Simulation summary

TaW3S8 (Imm2), As substituting for S (site 4 of 4), 1 in 16 | rVV10 | electronic density of states near the Fermi level (within about 0.4 eV) 0.300 states/eV per atom
Zr₄Hf₄C₄N (No. 12) | LDA (remark: doubtful: it includes the strain energy of another functional's geometry) | formation enthalpy -1.00 eV/atom
PdTe (R3m), Bi substituting for Te, 16.7% Bi | rMGGAC | electronic density of states near the Fermi level (within about 0.4 eV) 0.363 states/eV per atom
GaAg₂Ca (No. 62), (100) face, t_film = 11.6 Å | HSE06 (remark: doubtful) | electronic density of states near the Fermi level (within about 0.2 eV) 0.345 states/eV per atom